Calculated properties

formula & space group & theory & result \\
\hline
Ag1 Ba1 Bi1 & #187 & r2SCAN+rVV10 & nearest neighbours (Ag–Bi) 2.83 Å; nearest neighbours (Ba–Ag) 3.70 Å \\
Rb3 Sc2 Se6 Ti1 & #12 & r2SCAN+rVV10 & nearest neighbours (Ti–Se) 2.66 Å; nearest neighbours (Sc–Se) 2.72 Å; nearest neighbours (Rb–Se) 3.34 Å \\
BaPd3Ga & Cm & r²SCAN & nearest neighbours (Pd–Ga) 2.48 Å; nearest neighbours (Ba–Pd) 3.07 Å \\
Rh2 Y2 Zn1 & #71 & r²SCAN & nearest neighbours (Rh–Zn) 2.57 Å; nearest neighbours (Y–Rh) 2.89 Å \\
C$_{7}$H$_{14}$CdN$_{2}$O$_{11}$P$_{2}$ & #2 & r2SCAN+rVV10 & nearest neighbours (P–O) 1.51 Å; nearest neighbours (Cd–O) 2.25 Å \\
Ca1 Cl2 Cu1 O2 Sr1 & #107 & r2SCAN+U & nearest neighbours (Cu–O) 1.96 Å; nearest neighbours (Ca–O) 2.46 Å; nearest neighbours (Sr–O) 2.62 Å; nearest neighbours (Cu–Cl) 2.72 Å \\
Br6 Cs1 Na1 Tc1 & #163 & r2SCAN+rVV10 & nearest neighbours (Tc–Br) 2.52 Å; nearest neighbours (Na–Br) 2.89 Å; nearest neighbours (Cs–Br) 3.55 Å \\
Al4 Cu1 Y3 & #59 & r²SCAN & nearest neighbours (Cu–Al) 2.51 Å; nearest neighbours (Y–Cu) 2.75 Å \\
C9H13FN6O3 & P-1 & r2SCAN+rVV10 & nearest neighbours (H–O) 0.98 Å; nearest neighbours (H–N) 1.02 Å; nearest neighbours (C–H) 1.08 Å; nearest neighbours (C–O) 1.25 Å; nearest neighbours (C–N) 1.32 Å; nearest neighbours (C–F) 1.34 Å \\
Ag1 Ba1 S4 Sn2 & #63 & r2SCAN+rVV10 & nearest neighbours (Ag–S) 2.46 Å; nearest neighbours (Sn–S) 2.66 Å; nearest neighbours (Ba–S) 3.10 Å \\
Ge2 Sn2 Zr5 & #64 & r²SCAN & nearest neighbours (Ge–Ge) 2.70 Å; nearest neighbours (Zr–Ge) 2.76 Å; nearest neighbours (Zr–Sn) 2.93 Å \\
LiTcO4 & P-1 & r²SCAN & nearest neighbours (Tc–O) 1.69 Å; nearest neighbours (Li–O) 2.00 Å \\
C$_{7}$H$_{5}$Cl$_{2}$FN$_{2}$O$_{3}$ & #2 & r2SCAN+rVV10 & nearest neighbours (H–N) 1.01 Å; nearest neighbours (H–O) 1.01 Å; nearest neighbours (C–H) 1.09 Å; nearest neighbours (C–O) 1.23 Å; nearest neighbours (C–N) 1.31 Å; nearest neighbours (C–F) 1.34 Å \\
Cu1 Hf1 Nb1 Si2 & #12 & r²SCAN & nearest neighbours (Cu–Si) 2.28 Å; nearest neighbours (Nb–Si) 2.63 Å; nearest neighbours (Hf–Si) 2.69 Å \\
Al9 Ca1 Mn3 & #12 & r²SCAN & nearest neighbours (Mn–Al) 2.55 Å; nearest neighbours (Ca–Al) 3.13 Å \\
Rh5 Si1 Zr2 & #55 & r²SCAN & nearest neighbours (Rh–Si) 2.50 Å; nearest neighbours (Zr–Rh) 2.68 Å \\